- Y3Al4 (space group Immm): DFT (r2SCAN) partial DOS of Y 4d states at E_F per eV and Y atom 0.74, partial DOS of Al 3p states at E_F per eV and Al atom 0.23
- cubic intermetallic HfZrNiIr (space group F-43m, cubic): DFT (r2SCAN) partial DOS of Hf 5d states at E_F per eV and Hf atom 0.70, partial DOS of Zr 4d states at E_F per eV and Zr atom 0.85, partial DOS of Ni 3d states at E_F per eV and Ni atom 0.67, partial DOS of Ir 5d states at E_F per eV and Ir atom 0.49
- tetragonal Fe2CoAlC (iron cobalt aluminum carbide) (space group P4/mmm, tetragonal): DFT (r2SCAN) partial DOS of Fe 3d states at E_F per eV and Fe atom 0.76, partial DOS of Co 3d states at E_F per eV and Co atom 1.08, partial DOS of Al 3p states at E_F per eV and Al atom 0.11, partial DOS of C 2p states at E_F per eV and C atom 0.086
- TaAu2Zn (space group P4/mmm): DFT (r2SCAN) partial DOS of Ta 5d states at E_F per eV and Ta atom 1.42, partial DOS of Au 5d states at E_F per eV and Au atom 0.16, partial DOS of Zn 3d states at E_F per eV and Zn atom 0.007
- tetragonal ordered Ba0.75Sr0.25In (space group P4/mmm, tetragonal): DFT (r2SCAN) partial DOS of Ba 5d states at E_F per eV and Ba atom 0.088, partial DOS of Sr 4d states at E_F per eV and Sr atom 0.11, partial DOS of In 5s states at E_F per eV and In atom 0.008, partial DOS of In 5p states at E_F per eV and In atom 0.12
- rhombohedral intermetallic BaPdGaSn (space group R3m, rhombohedral): DFT (r2SCAN) partial DOS of Ba 5d states at E_F per eV and Ba atom 0.51, partial DOS of Pd 4d states at E_F per eV and Pd atom 0.28, partial DOS of Ga 4s states at E_F per eV and Ga atom 0.067, partial DOS of Ga 4p states at E_F per eV and Ga atom 0.56, partial DOS of Sn 5s states at E_F per eV and Sn atom 0.018, partial DOS of Sn 5p states at E_F per eV and Sn atom 0.58
- orthorhombic intermetallic Au4Zn2In (space group Cmcm, orthorhombic): DFT (r2SCAN) partial DOS of Au 5d states at E_F per eV and Au atom 0.070, partial DOS of Zn 3d states at E_F per eV and Zn atom 0.006, partial DOS of In 5s states at E_F per eV and In atom 0.11, partial DOS of In 5p states at E_F per eV and In atom 0.38
- hexagonal Ba3RuN3 (barium ruthenium nitride) (space group P6_3/m, hexagonal): DFT (r2SCAN) partial DOS of Ba 5d states at E_F per eV and Ba atom 0.22, partial DOS of Ru 4d states at E_F per eV and Ru atom 0.091, partial DOS of N 2p states at E_F per eV and N atom 0.031